Computed values

formula & symmetry & functional & remark & result \\
\hline
LaScO$_{2}$Se & #63 & HSE06 & - & maximum first-shell La–neighbour separation r$_{max}$ 2.400 angstrom \\
In$_{2}$Cu$_{2}$BiSb & #115 & LDA & doubtful: the k-mesh, or the interpolation on it, may be too coarse & density of electronic states g(E) within roughly 0.2 eV on either side of the Fermi level 0.483 states/eV per atom \\